Calculated properties

| Compound | Case | Method | Remark | Result |
|---|---|---|---|---|
| CH adsorbed on Ir(100) | slab area 1.19 × 10⁻¹⁴ cm² per cell | RPBE//rev-vdW-DF2 | - | integral formation energy per adsorbate at 0.8 nm⁻², CH₄(g)/H₂(g) references 0.57 eV; integral formation energy per adsorbate at 3.4 nm⁻², CH₄(g)/H₂(g) references 0.57 eV; integral formation energy per adsorbate at 5.0 nm⁻², CH₄(g)/H₂(g) references 0.64 eV; integral formation energy per adsorbate at 6.7 nm⁻², CH₄(g)/H₂(g) references 0.69 eV; integral formation energy per adsorbate at 7.6 nm⁻², CH₄(g)/H₂(g) references 0.83 eV; integral formation energy per adsorbate at 8.4 nm⁻², CH₄(g)/H₂(g) references 0.95 eV |
| an adlayer of NH2 on Al-terminated Ni2Al3(10-11) | 1.21 nm² cell | rev-vdW-DF2 | not checked against measurements; the surface itself rearranges; at best metastable in rev-vdW-DF2; may be far too high, as forms that rebuild the surface were set aside | integral formation energy per adsorbate at 14.1 nm⁻², NH₃(g)/H₂(g) references -0.50 eV |
| overlayer of NH₂ on Al-terminated NiAl(100) | slab area 1.0 × 10⁻¹⁴ cm² per cell | rev-vdW-DF2 | not checked against measurements | integral formation energy per adsorbate at 1.0 nm⁻², NH₃(g)/H₂(g) references -1.77 eV; integral formation energy per adsorbate at 4.0 nm⁻², NH₃(g)/H₂(g) references -1.57 eV; integral formation energy per adsorbate at 6.0 nm⁻², NH₃(g)/H₂(g) references -1.42 eV; integral formation energy per adsorbate at 8.0 nm⁻², NH₃(g)/H₂(g) references -1.29 eV; integral formation energy per adsorbate at 10.0 nm⁻², NH₃(g)/H₂(g) references -1.17 eV; integral formation energy per adsorbate at 12.1 nm⁻², NH₃(g)/H₂(g) references -1.07 eV |
| an adlayer of atomic B on Rh(100) | 1.16 nm² cell | rev-vdW-DF2 | the surface itself rearranges; may be far too high, as forms that rebuild the surface were set aside; the thin slab's top layer has slid | integral formation energy per adsorbate at 16.3 nm⁻², BH₃(g)/H₂(g) references -1.93 eV; integral formation energy per adsorbate at 19.8 nm⁻², BH₃(g)/H₂(g) references -1.87 eV; integral formation energy per adsorbate at 20.7 nm⁻², BH₃(g)/H₂(g) references -1.83 eV |
| NH* on Al/Cu-terminated θ-CuAl₂(101) | slab area 1.41 × 10⁻¹⁴ cm² per cell | rev-vdW-DF2 | not checked against measurements | integral formation energy per adsorbate at 0.7 nm⁻², NH₃(g)/H₂(g) references -0.68 eV; integral formation energy per adsorbate at 4.3 nm⁻², NH₃(g)/H₂(g) references -0.90 eV; integral formation energy per adsorbate at 6.4 nm⁻², NH₃(g)/H₂(g) references -0.82 eV; integral formation energy per adsorbate at 8.5 nm⁻², NH₃(g)/H₂(g) references -0.77 eV |
| CH₃O adlayer on the Si/Ti-terminated Ti₅Si₃(0001) surface | slab area 1.44 × 10⁻¹⁴ cm² per cell | optB88-vdW//rev-vdW-DF2 | not checked against measurements | integral formation energy per adsorbate at 6.9 nm⁻² coverage, vs. CH₄(g), H₂O(g) and H₂(g) -0.63 eV; integral formation energy per adsorbate at 8.3 nm⁻² coverage, vs. CH₄(g), H₂O(g) and H₂(g) -0.49 eV; integral formation energy per adsorbate at 9.0 nm⁻² coverage, vs. CH₄(g), H₂O(g) and H₂(g) -0.33 eV |